Simulation summary

Within B3LYP-D4/C-PCM, the third transition state in the aqueous cleavage of the Zr-N bond of ZrF3-NHZr(OH)3 (a cluster model of the oxidised surface of a nitride of Zr) by H2O2 (keeping its O-O bond) (3 further explicit waters, etchant at 1 mol/L, a path on which the metal first binds the new group; at this point: Zr-N breaks and H transfer) is found to have a Zr–N distance to the leaving group of 3.371 Å and an imag. freq. (abs. value) of 86 cm^-1.